Computed values

* single Ru adatom on bare CoSi2(111), ending in a Si-Co-Si trilayer: transition-state theory on r2SCAN+rVV10 (remark: this method missed its lab check on barriers; functionals disagree on its spin) rate per path of hopping in the easiest direction (25 °C) 3.4e-26 s⁻¹, rate per path of hopping in the easiest direction (100 °C) 1.7e-18 s⁻¹, rate per path of hopping in the easiest direction (250 °C) 1e-09 s⁻¹, rate per path of hopping in the easiest direction (400 °C) 7.4e-05 s⁻¹
* single Ru adatom on the Cu(111) surface whose outermost layer is one-quarter Ga: transition-state theory on r2SCAN+rVV10 (remark: not checked against measurements; the added element's arrangement is assumed; only a scale, as the barrier is under 3 kT) rate per path of hopping in the easiest direction (250 °C) 1.5e+11 s⁻¹, rate per path of hopping in the easiest direction (400 °C) 2.7e+11 s⁻¹
* single Ru adatom on diamond(111), with one H on each top C atom: transition-state theory on r2SCAN+rVV10 (remark: this method missed its lab check on barriers; it has partly or wholly broken a bond of the surface; assumes that the spin changes freely along the path; the prefactor is assumed, and may be tenfold off) rate per path of hopping in the easiest direction (25 °C) 7.5 s⁻¹, rate per path of hopping in the easiest direction (100 °C) 2300 s⁻¹, rate per path of hopping in the easiest direction (250 °C) 1.8e+06 s⁻¹, rate per path of hopping in the easiest direction (400 °C) 7.4e+07 s⁻¹
* single phosphorus adatom on the clean tantalum-terminated (0001) surface of θ-TaN: transition-state theory on rev-vdW-DF2 (remark: the same calculation in r2SCAN+rVV10 missed its lab check on barriers) rate per path of hopping in the easiest direction (25 °C) 1.8 s⁻¹, rate per path of hopping in the easiest direction (100 °C) 570 s⁻¹, rate per path of hopping in the easiest direction (250 °C) 410000 s⁻¹, rate per path of hopping in the easiest direction (400 °C) 1.6e+07 s⁻¹
* single Mo adatom on the Ru(0001) surface whose outermost layer is one-quarter Mn: transition-state theory on r2SCAN+rVV10 with PBEsol's prefactor (remark: not checked against measurements; the program warned about an electronic state; the added element's arrangement is assumed) rate per path of hopping in the easiest direction (25 °C) 2.2e-09 s⁻¹, rate per path of hopping in the easiest direction (100 °C) 4e-05 s⁻¹, rate per path of hopping in the easiest direction (250 °C) 2.9 s⁻¹, rate per path of hopping in the easiest direction (400 °C) 1500 s⁻¹
* single Cu adatom on Mo(1 ML, pseudomorphic)/Ta(110): transition-state theory on RPBE with r2SCAN+rVV10's prefactor (remark: not checked against measurements; the added element's arrangement is assumed) rate per path of hopping in the easiest direction (25 °C) 1.2e+08 s⁻¹, rate per path of hopping in the easiest direction (100 °C) 8e+08 s⁻¹, rate per path of hopping in the easiest direction (250 °C) 7e+09 s⁻¹, rate per path of hopping in the easiest direction (400 °C) 2.3e+10 s⁻¹
* one adsorbed Cu atom on a (110)-oriented Mo substrate compressed by 3% along both in-plane directions: transition-state theory on RPBE with r2SCAN+rVV10's prefactor (remark: not checked against measurements) rate per path of hopping in the easiest direction (25 °C) 5.3e+08 s⁻¹, rate per path of hopping in the easiest direction (100 °C) 2.5e+09 s⁻¹, rate per path of hopping in the easiest direction (250 °C) 1.5e+10 s⁻¹, rate per path of hopping in the easiest direction (400 °C) 3.9e+10 s⁻¹
* a single Mg adatom on bare MgO(100): transition-state theory on HSE06//r2SCAN+rVV10 with r2SCAN+rVV10's prefactor (remark: the same calculation in r2SCAN+rVV10 missed its lab check on barriers) rate per path of hopping in the easiest direction (25 °C) 8.5e+09 s⁻¹, rate per path of hopping in the easiest direction (100 °C) 4.2e+10 s⁻¹, rate per path of hopping in the easiest direction (250 °C) 2.6e+11 s⁻¹, rate per path of hopping in the easiest direction (400 °C) 7.2e+11 s⁻¹
* isolated N adatom on Al(111): transition-state theory on r2SCAN+rVV10 (remark: this method missed its lab check on barriers) rate per path of hopping in the easiest direction (25 °C) 0.37 s⁻¹, rate per path of hopping in the easiest direction (100 °C) 200 s⁻¹, rate per path of hopping in the easiest direction (250 °C) 270000 s⁻¹, rate per path of hopping in the easiest direction (400 °C) 1.5e+07 s⁻¹
* single copper adatom on the (110) surface of tungsten with half a monolayer of oxygen ordered (2×1) in threefold hollow sites: transition-state theory on rev-vdW-DF2 with r2SCAN+rVV10's prefactor (remark: the same calculation in r2SCAN+rVV10 missed its lab check on barriers) rate per path of hopping in the easiest direction (25 °C) 4.5e+06 s⁻¹, rate per path of hopping in the easiest direction (100 °C) 6.3e+07 s⁻¹, rate per path of hopping in the easiest direction (250 °C) 1.3e+09 s⁻¹, rate per path of hopping in the easiest direction (400 °C) 6.7e+09 s⁻¹
* isolated Mo adatom on Pd(111): transition-state theory on PBEsol (remark: the same calculation in r2SCAN+rVV10 missed its lab check on barriers; functionals disagree on its spin) rate per path of hopping in the easiest direction (25 °C) 8e+10 s⁻¹, rate per path of hopping in the easiest direction (100 °C) 1.8e+11 s⁻¹
* isolated Rh adatom on Rh(111) with 0.25 ML of Au substituted into the surface layer: transition-state theory on RPBE with PBEsol's prefactor (remark: not checked against measurements; functionals disagree on its spin; the added element's arrangement is assumed) rate per path of hopping in the easiest direction (25 °C) 13 s⁻¹, rate per path of hopping in the easiest direction (100 °C) 2200 s⁻¹, rate per path of hopping in the easiest direction (250 °C) 820000 s⁻¹, rate per path of hopping in the easiest direction (400 °C) 2.2e+07 s⁻¹